DFT results

trigonal Zn2MgSSe2 (space group P3m1) by DFT-LDA -> calculated band gap 0.0 eV
tetragonal HgLuYO2 (space group I4mm) by DFT (PBEsol) -> calculated band gap 0.0 eV
orthorhombic BiNO2F6 (space group Cmmm), pressurized to 6 GPa by HSE06+D3 -> calculated band gap 5.2 eV
TaVNi6 (space group Cmmm), +3% uniaxial strain along [100], other dimensions held by r2SCAN meta-GGA -> calculated band gap 0.0 eV